Calculated properties

crystal  space group  method  formation energy [eV atom⁻¹]
BaAuSn2As  Cmcm  r2SCAN+rVV10  -0.56
Na5I4Br  I4/mmm  r2SCAN+rVV10  -1.53
Ti3Al2O  P4132  r²SCAN  -1.28
RbCdIn6  P4/mmm  r²SCAN  -0.17
La2Al3Si4  Cmce  r²SCAN  -0.43
Bi2Cu2ScO4Se2  I4/mmm  r2SCAN+rVV10  -1.50
Sc4Ru3Ge  R-3m  r²SCAN  -0.68
SrIr3  R-3m  r²SCAN  -0.20
La2FeAuC  P4/mmm  r²SCAN  -0.43
Ni3Ir3Ga2  Pmmm  r²SCAN  -0.20
CsLi3I4  Pm  r2SCAN+rVV10  -1.47
Sr2Ga2Al  C2/m  r²SCAN  -0.46